Calculated properties

formula	space group	system	functional	gap of the paramagnet by DMFT [eV]	paramagnet's largest lasting local moment along one axis by DMFT [μB]	largest instantaneous local moment along one axis by DMFT [μB]
spinel Li₂MnCl₄	-	double counting: following, kelvin: 600	PBEsol+DMFT at 600 K, paramagnetic	5.8	4.8	4.86
Cs₂LiMoCl₆	#148	double counting: following, kelvin: 600	PBEsol+DMFT at 600 K, paramagnetic	0.0	2.6	2.83